Computed values

r2SCAN meta-GGA run on Ta3SbS8 (space group P63mc) finished: ρ × λ (worst axis) = 390 ×10⁻¹⁶ Ω m²
r2SCAN meta-GGA run on ZrPt (space group Pnma) finished: ρ × λ (worst axis) = 21.6 ×10⁻¹⁶ Ω m²
r2SCAN meta-GGA run on LaScPt (space group P4/nmm) finished: ρ × λ (worst axis) = 16.2 ×10⁻¹⁶ Ω m²
r2SCAN meta-GGA run on Pt4Cu3 (space group C2/m) finished: ρ × λ (worst axis) = 16.5 ×10⁻¹⁶ Ω m²
r2SCAN meta-GGA run on BaMgAl (space group Pnma) finished: ρ × λ (worst axis) = 25.3 ×10⁻¹⁶ Ω m²
r2SCAN meta-GGA run on La6NiRu2 (space group C2/m) finished: ρ × λ (worst axis) = 35.1 ×10⁻¹⁶ Ω m², charge-current spin polarization P_j = 10 %
r2SCAN meta-GGA run on Ca2AgAu2 (space group Immm) finished: ρ × λ (worst axis) = 20.4 ×10⁻¹⁶ Ω m²
r2SCAN meta-GGA run on PdAs (space group Pnma) finished: ρ × λ (worst axis) = 12.1 ×10⁻¹⁶ Ω m²
r2SCAN meta-GGA run on Zr3Al (space group I4/mmm) finished: ρ × λ (worst axis) = 24.3 ×10⁻¹⁶ Ω m²
r2SCAN meta-GGA run on Mg6RhBi2 (space group P-62m) finished: ρ × λ (worst axis) = 19.1 ×10⁻¹⁶ Ω m²
r2SCAN meta-GGA run on LaRuZn2 (space group P21/m) finished: ρ × λ (worst axis) = 21.0 ×10⁻¹⁶ Ω m²
r2SCAN meta-GGA run on Y3Pd8Ag (space group R3m) finished: ρ × λ (worst axis) = 20.6 ×10⁻¹⁶ Ω m²
r2SCAN meta-GGA run on Ti4PdPt (space group P4/mmm) finished: ρ × λ (worst axis) = 18.2 ×10⁻¹⁶ Ω m²
r2SCAN meta-GGA run on Cu4Se3Br (space group Pmn21) finished: ρ × λ (worst axis) = 32.7 ×10⁻¹⁶ Ω m²
r2SCAN meta-GGA run on Y3CF3 (space group R-3) finished: ρ × λ (worst axis) = 66.0 ×10⁻¹⁶ Ω m², charge-current spin polarization P_j = 25 %
r2SCAN meta-GGA run on YCu8Al4 (space group I4/mmm) finished: ρ × λ (worst axis) = 14.3 ×10⁻¹⁶ Ω m²